Task: estimate the LDA result for hexagonal V₂Nb₃N₅ (space group #187) (on the lattice of Ta2Nb3N5).
Answer: N(E) within ~0.2 eV of E_F 0.174 states/eV per atom

Task: estimate the PBEsol result for tetragonal SrMgTiPt₂ (space group #119).
Answer: N(E) within ~0.2 eV of E_F 0.908 states/eV per atom, Voigt–Reuss–Hill shear modulus 28.59 GPa, polycrystalline Young's modulus (Hill) 78.00 GPa, single-crystal elastic constant C11 120.7 GPa, single-crystal elastic constant C12 74.76 GPa and single-crystal elastic constant C13 81.61 GPa

Q: What does HSE06 give for tetragonal MoRh₂Al (space group #139)?
A: The N(E) within ~0.2 eV of E_F is 0.366 states/eV per atom, the spin polarization near the Fermi level is 35.38 % and the largest on-site spin moment is 0.536 Bohr magnetons.

Task: estimate the LDA result for orthorhombic LaZnGaAl₂ (space group #44).
Answer: N(E) within ~0.2 eV of E_F 0.297 states/eV per atom

Task: estimate the SG4 result for tetragonal ScCu₄ZnAl₂ (space group #123) (on the lattice of TiCu4ZnAl2).
Answer: N(E) within ~0.2 eV of E_F 0.369 states/eV per atom

Task: estimate the OFR2 result for trigonal PbP (space group #164) (remark: doubtful).
Answer: N(E) within ~0.2 eV of E_F 0.547 states/eV per atom

Task: estimate the AM05 result for tetragonal SrPdRuGe₂ (space group #119) (on the lattice of SrNiRuGe2).
Answer: N(E) within ~0.2 eV of E_F 0.340 states/eV per atom

Q: What does AM05 give for cubic NbCo₂Cu (space group #225) (-0.75% biaxial strain in the (001) plane)?
A: The N(E) within ~0.2 eV of E_F is 0.374 states/eV per atom, the Fermi-surface average of v_F is 3.531 10⁵ m/s, the energy difference ΔE with respect to the unstrained lattice is 0.405 meV per atom and the average in-plane stress (σ_xx + σ_yy)/2 (tensile > 0) is -0.296 GPa.

Q: What does HSE06 give for tetragonal MgCuIn (space group #107)?
A: The N(E) within ~0.2 eV of E_F is 0.202 states/eV per atom.

Task: estimate the HSE06 result for beta1-Cu₃Al (+1% biaxial strain in the (111) plane).
Answer: N(E) within ~0.2 eV of E_F 0.222 states/eV per atom, Fermi-surface average of v_F 14.33 10⁵ m/s, energy difference ΔE with respect to the unstrained lattice 1.641 meV per atom and average in-plane stress (σ_xx + σ_yy)/2 (tensile > 0) 2.438 GPa

Q: What does r2SCAN give for ScRhPtSn (space group I-4m2)?
A: The N(E) within ~0.2 eV of E_F is 0.346 states/eV per atom, the Fermi-surface average of v_F is 3.322 10⁵ m/s, the orientationally averaged unscreened plasma frequency is 2.678 eV, the basal-plane Drude plasma energy ħω_p is 2.089 eV, the Drude plasma energy ħω_p along the c axis is 3.576 eV and the directionally averaged resistivity–mean free path product is 31.10 10⁻¹⁶ Ω m².

Q: What does r2SCAN give for hexagonal Ti₄GaO₂S (space group #187)?
A: The N(E) within ~0.2 eV of E_F is 0.661 states/eV per atom.

Task: estimate the TM result for tetragonal Mg₄TiAg (space group #123).
Answer: N(E) within ~0.2 eV of E_F 0.624 states/eV per atom

Q: What does HSE06 give for trigonal SrMgCu₂Ag₂ (space group #164) (on the lattice of SrMgCu2Zn2)?
A: The N(E) within ~0.2 eV of E_F is 0.307 states/eV per atom.

Q: What does LDA give for orthorhombic TaPt (space group #51) (-2% uniaxial strain along [001])?
A: The N(E) within ~0.2 eV of E_F is 0.809 states/eV per atom and the Fermi-surface average of v_F is 3.986 10⁵ m/s.

Q: What does rMS-RPBEl give for trigonal TaPt₂S₃Se₃ (space group #156) (-0.8% uniaxial strain along [1-100])?
A: The N(E) within ~0.2 eV of E_F is 0.233 states/eV per atom.

Task: estimate the LDA (VWN) result for cubic ordered RuGa₀.₅Al₀.₅ (space group #225).
Answer: N(E) within ~0.2 eV of E_F 0.833 states/eV per atom and Fermi-surface average of v_F 5.032 10⁵ m/s

Q: What does PBEsol give for orthorhombic Ba₂Au₃Ga (space group #25)?
A: The N(E) within ~0.2 eV of E_F is 0.548 states/eV per atom, the Voigt–Reuss–Hill shear modulus is 17.75 GPa, the polycrystalline Young's modulus (Hill) is 47.71 GPa, the ν_VRH is 0.344, the longitudinal wave velocity of the polycrystalline aggregate is 2.788 km/s and the polycrystalline transverse sound velocity is 1.360 km/s.

Q: What does LDA (VWN) give for rhombohedral Mg₂NiAu₃ (space group #166)?
A: The N(E) within ~0.2 eV of E_F is 0.485 states/eV per atom.

Q: What does SCAN give for tetragonal Hf₂Ru (space group #139)?
A: The N(E) within ~0.2 eV of E_F is 0.927 states/eV per atom and the Fermi-surface average of v_F is 3.622 10⁵ m/s.

Q: What does HSE06 give for hexagonal Ti₂ZnN (space group #194) (+2.4% uniaxial strain along [1-100], other dimensions held)?
A: The N(E) within ~0.2 eV of E_F is 0.330 states/eV per atom, the energy difference ΔE with respect to the unstrained lattice is 7.725 meV per atom and the uniaxial stress σ (positive in tension) is 7.684 GPa.

Q: What does PBEsol give for trigonal TaNb₂TiC₄ (space group #156) (remark: doubtful)?
A: The N(E) within ~0.2 eV of E_F is 0.460 states/eV per atom.

Q: What does PBEsol give for Al5P4Sb (space group R3m) (+1% biaxial strain in the (0001) plane)?
A: The N(E) within ~0.2 eV of E_F is 0.044 states/eV per atom, the energy difference ΔE with respect to the unstrained lattice is 1.998 meV per atom and the average in-plane stress (σ_xx + σ_yy)/2 (tensile > 0) is 1.511 GPa.

Q: What does BLYP give for trigonal B₄N₃As (space group #156) (+2.4% biaxial strain in the (0001) plane)?
A: The N(E) within ~0.2 eV of E_F is 0.067 states/eV per atom, the energy difference ΔE with respect to the unstrained lattice is 13.63 meV per atom and the average in-plane stress (σ_xx + σ_yy)/2 (tensile > 0) is 11.02 GPa.